Calculated properties

Calculations on an O vacancy holding one H in amorphous InGaZnO4 (cooled at 270 K/ps) (charge +1, with H bonded to Ga at 1.67 Å, Zn at 1.79 Å, and 2.52 Å from the nearest O) with DFT-r2SCAN (remark: a learned potential made the glass; this method's wavenumbers just missed their lab check) yield an ω_max of H (harmonic) of 1607 cm⁻¹ and a Bader charge on H of -0.46 e. With optB88-vdW//r2SCAN+rVV10, we obtain for bis(ethylcyclopentadienyl)ruthenium adsorbed on a full inhibitor layer of (dimethylamino)trimethylsilane (bound by SiMe3(NMe2) + H* → SiC3H9* + C2H7N; 2.8 per nm²), less one molecule per cell, on a-SiO2 with an OH site density of 4.1 sites/nm² (in-plane cell area 1.45 nm²) (remark: not checked against measurements; one patch of a glass that a learned potential made; the slab has a lower form) an adsorption energy for molecular (undissociated) adsorption, negative if favorable of -1.03 eV.